Computed values

formula  space group  system  functional  remark  computed VBM–CBM gap [eV]
Sc4In3N7  I4/mmm  at 3 GPa  mBEEF  -  0.99
rhombohedral PbNiC2O6  R-3m  pressure: 7.5 GPa  M05-2X  doubtful: the k-points may have missed a band edge, or a crossing of bands  7.71
Ta6CrOsRu4  Immm  on the lattice of V6CrOsRu4  DFT (r2SCAN)  -  0.00
trigonal Hg2Cd4S3Se3  P3m1  ε_biax = +1.6% in the (0001) plane, all other strains zero  hybrid DFT (HSE06)  -  0.93
tetragonal Cu3BiSe4  I-42m  -  vdW-DF-cx  -  0.00
monoclinic TaW2ReS8  Cm  +1% strain applied along the [001] axis  DFT-LDA  -  0.00
tetragonal Sc5IrIn4  P4/mmm  (001)-plane biaxial strain: -0.5%  vdW-DF-C09  -  0.00
Sc2ZrTaN4  P2/m  +2.25% uniaxial strain along [001], other dimensions held  TASK  -  0.00